{"compound": "near-interfacial V_O in an amorphous HfO2/SiO2 bilayer, both layers amorphous", "system": "2.0 Å into the amorphous HfO2 from interface 1, total charge 0, reaction: among the atoms of the O vacancy + H2, a step that breaks Hf-H, Hf-O, Hf-H, Hf-O, Hf-O and Hf-H and forms Hf-O, Hf-H, Hf-O, Hf-O, Hf-O, Hf-O, Hf-H, Hf-H and O-Si", "method": "RPBE", "remark": "one path at one site in one model; may include a change elsewhere in the stack; the start was held apart, and is no minimum; the start differs between HSE06 and r2SCAN; not checked against measurements", "initial-state energy relative to the isolated neutral site and gas-phase H2 [eV]": 0.62}
{"compound": "near-interfacial V_O in an amorphous HfO2/InGaZn4O7 bilayer, both layers amorphous", "system": "6.7 Å into the amorphous InGaZn4O7 from interface 1, total charge 0, reaction: the O vacancy + H2 → 2 H on its cations", "method": "hybrid DFT (HSE06)", "remark": "one path at one site in one model; not checked against measurements", "initial-state energy relative to the isolated neutral site and gas-phase H2 [eV]": 0.55, "relative energy of the transition state (zero: separated neutral site and H2 gas molecule) [eV]": 2.03, "E_FS − E(site⁰) − E(H2, gas) [eV]": 1.31}
{"compound": "regular Si-O bond near the interface of nitrided SiO2 on 4H-SiC(11-20)", "system": "0.7 Å into the amorphous SiO2 from interface 1, total charge 0, reaction: Si-O + H2 → Si-H + H-O", "method": "DFT (r2SCAN)", "remark": "one path at one site in one model; not checked against measurements", "initial-state energy relative to the isolated neutral site and gas-phase H2 [eV]": 0.21, "relative energy of the transition state (zero: separated neutral site and H2 gas molecule) [eV]": 2.67, "E_FS − E(site⁰) − E(H2, gas) [eV]": 2.11}
{"compound": "a regular Al-O bond near the interface of amorphous Al2O3 on amorphous InGa3Zn2O8", "system": "0.1 Å into the amorphous InGa3Zn2O8 from interface 1, total charge 0, reaction: among the atoms of Al-O + H2, a step that breaks In-O and H-H and forms In-H, Zn-O and O-H", "method": "HISS", "remark": "one path at one site in one model; not checked against measurements", "initial-state energy relative to the isolated neutral site and gas-phase H2 [eV]": 1.20, "E_FS − E(site⁰) − E(H2, gas) [eV]": 2.14}
{"compound": "near-interfacial V_O in an amorphous SiO2/InGaZnO4 bilayer, both layers amorphous", "system": "5.5 Å into the amorphous SiO2 from interface 1, total charge 0, reaction: Si-Si + H2 → Si-H + H-Si", "method": "DFT (r2SCAN)", "remark": "one path at one site in one model; may include a change elsewhere in the stack; not checked against measurements", "initial-state energy relative to the isolated neutral site and gas-phase H2 [eV]": -0.05, "relative energy of the transition state (zero: separated neutral site and H2 gas molecule) [eV]": 2.19, "E_FS − E(site⁰) − E(H2, gas) [eV]": -0.45}
{"compound": "near-interface regular Zn–O bond, a-Al2O3 on a-InGaZn4O7", "system": "0.2 Å into the amorphous Al2O3 from interface 1, total charge 0, reaction: Zn-O + H2 → Zn-H + H-O", "method": "r2SCAN+rVV10", "remark": "one path at one site in one model; not checked against measurements", "initial-state energy relative to the isolated neutral site and gas-phase H2 [eV]": 0.50, "relative energy of the transition state (zero: separated neutral site and H2 gas molecule) [eV]": 2.13, "E_FS − E(site⁰) − E(H2, gas) [eV]": 1.76}
{"compound": "regular Ga-O bond near the interface of amorphous Al2O3 on β-Ga2O3(-201)", "system": "1.8 Å into the β-Ga2O3 from interface 1, total charge 0, reaction: Ga-O + H2 → Ga-H + H-O", "method": "DFT (r2SCAN)", "remark": "one path at one site in one model; an end point may not be fully relaxed; the reactants have a lower arrangement; not checked against measurements", "initial-state energy relative to the isolated neutral site and gas-phase H2 [eV]": 2.17}
{"compound": "regular Al-O bond near the interface of amorphous Al2O3 on cubic bixbyite (Ia3̄) In2O3(001)", "system": "2.8 Å into the amorphous Al2O3 from interface 1, total charge 0, reaction: Al-O + H2 → Al-H + H-O", "method": "hybrid DFT (HSE06)", "remark": "one path at one site in one model; the bonds that change differ from those named; not checked against measurements", "initial-state energy relative to the isolated neutral site and gas-phase H2 [eV]": 1.15, "relative energy of the transition state (zero: separated neutral site and H2 gas molecule) [eV]": 2.02, "E_FS − E(site⁰) − E(H2, gas) [eV]": 1.31}
{"compound": "a regular Si-Si bond near the interface of nitrided SiO2 on Si(001)", "system": "1.2 Å into the Si from interface 1, total charge 0, reaction: Si-Si + H2 → Si-H + H-Si", "method": "hybrid DFT (HSE06)", "remark": "one path at one site in one model; not checked against measurements", "initial-state energy relative to the isolated neutral site and gas-phase H2 [eV]": 0.11, "relative energy of the transition state (zero: separated neutral site and H2 gas molecule) [eV]": 2.33, "E_FS − E(site⁰) − E(H2, gas) [eV]": 1.08}
{"compound": "near-interfacial V_O in an amorphous HfO2/In2O3 bilayer, both layers amorphous", "system": "6.5 Å into the amorphous In2O3 from interface 2, total charge 0, reaction: the O vacancy + H2 → 2 H on its cations", "method": "DFT (r2SCAN)", "remark": "one path at one site in one model; not checked against measurements", "initial-state energy relative to the isolated neutral site and gas-phase H2 [eV]": 1.00, "relative energy of the transition state (zero: separated neutral site and H2 gas molecule) [eV]": 1.47, "E_FS − E(site⁰) − E(H2, gas) [eV]": 0.70}
{"compound": "an O vacancy near the interface of SiO2 on Si0.75Ge0.25(001) strained to Si", "system": "2.0 Å into the amorphous SiO2 from interface 1, total charge 0, reaction: Si-Si + H2 → Si-H + H-Si", "method": "hybrid DFT (HSE06)", "remark": "one path at one site in one model; may include a change elsewhere in the stack; the reactants have a lower arrangement; not checked against measurements", "initial-state energy relative to the isolated neutral site and gas-phase H2 [eV]": 0.29}
{"compound": "an O vacancy near the interface of amorphous HfO2 on amorphous InGa3Zn2O8", "system": "2.5 Å into the amorphous InGa3Zn2O8 from interface 1, total charge 0, reaction: the O vacancy + H2 → 2 H on its cations", "method": "r2SCAN+rVV10", "remark": "one path at one site in one model; not checked against measurements", "initial-state energy relative to the isolated neutral site and gas-phase H2 [eV]": 0.28, "relative energy of the transition state (zero: separated neutral site and H2 gas molecule) [eV]": 1.73, "E_FS − E(site⁰) − E(H2, gas) [eV]": 0.35}